r2SCAN run on bcc Mo Σ3 (112)[1-10] coherent twin boundary with Ag at the boundary, areal solute density 1.37 atoms/nm² (remark: this method missed its lab check) finished: E_seg at the most stable site (reference: most stable site in bulk Mo, negative = bound) = -0.39 eV